Simulation summary

At the r²SCAN molecular dynamics level, the recoil ejection of SiHF from the surface of Si0.5Ge0.5(100)(2×1) with one H at each end of every dimer, after taking up 3.3 × 10¹⁴ HF/cm² (single 5.479 eV recoil event, entire SiHF fragment knocked perpendicularly away from the surface, initially held by 2 Si–Ge bonds with its Si atom 3.13 Å lower than the highest atom, lateral cell area 1.22 nm², 0 K) shows a peak restoring force on the SiHF group of 3.22 eV/Å, an upward displacement of the SiHF at maximum restoring force of 0.950 angstrom, an angle between the SiHF velocity and the surface normal at the moment of escape of 32 degrees, a parallel kinetic energy E_∥ of SiHF on clearing the surface of 0.06 eV, a rotation-vibration kinetic energy of the SiHF fragment as it breaks free of the surface of 0.42 eV and an instantaneous kinetic energy of the substrate atoms as the SiHF breaks clear of 0.58 eV.